Within HSE06, KAlTe2 (space group I-42d) is found to have a calculated band gap of 2.94 eV.
B6O11Si (space group C2, monoclinic) was studied in DD-r²SCANH, where its calculated band gap equals 12.19 eV.
Within r2SCAN, AgCuO2 (space group P2_1/c, monoclinic) is found to have a calculated band gap of 0.05 eV.
Within HSE06, Au3Cs3Sb2 (space group I-43m, cubic) is found to have a calculated band gap of 0.84 eV.
Within r²SCAN0, NaLuF4 (space group P3) is found to have a calculated band gap of 11.11 eV.
LiCuS (space group F-43m) was studied in HSE06, where its calculated band gap equals 2.31 eV. In experiments on LiCuS (phase not stated), the optical gap is 2.0 eV (assuming indirect transition, sputtered film, optical transmission and reflection).
Within HSE06, Ba2O6PbW (space group I4/m, tetragonal) is found to have a calculated band gap of 3.08 eV.
AsGeLi5Zn (space group P-6m2, hexagonal) (no spin) was studied in r2SCAN, where its calculated band gap equals 0.00 eV.
Within r2SCAN, CaF4Tl2 (space group Pbam, orthorhombic) is found to have a calculated band gap of 2.79 eV.
Br6MnNaW (space group P312, trigonal) was studied in r²SCAN+U, where its calculated band gap equals 2.78 eV.
Within r²SCAN+U, CaBiO2Cl (space group P21/m) is found to have a calculated band gap of 3.89 eV.
CsVO3 (space group Pbcm) was studied in HSE06, where its calculated band gap equals 4.71 eV. In the lab, it shows an optical gap of 3.4 eV (approximate absorption edge).
CuLuSe3Sr (space group Cmcm, orthorhombic) was studied in HSE06, where its calculated band gap equals 1.91 eV.
Co3KO6 (space group P-31m, trigonal) was studied in r2SCAN, where its calculated band gap equals 0.57 eV.
Within HSE06, InOF (space group Pbcm) is found to have a calculated band gap of 2.76 eV.
BaMgSiO4 (space group P63) was studied in HSE06, where its calculated band gap equals 5.90 eV.